Calculated properties

Crystal	Space group	Case	Method	Result
Zr2NbSiO8	Cmmm, No. 65	-	PBE	volume 11.5 Å³/atom
V5B2Si	I4/mcm, No. 140	uniaxial strain ε = +2% along [001]	r2SCAN	mean transverse strain -0.382 %
HfZrW2Mo2	Imm2, No. 44	-	PET-OMAD-S (machine-learned potential)	formation energy -0.15 eV/atom
LaH2F	P6/mmm	-2% uniaxial strain along [11-20]	r2SCAN	energy relative to the unstrained cell 2.268 meV/atom; uniaxial stress, positive in tension -2.081 GPa